DFT results

Compound  Symmetry  System  Functional  Substitution energy [eV]
Nb3S  C2  N on the S site, 1 in 8  PET-OMat-S (machine-learned potential)  1.0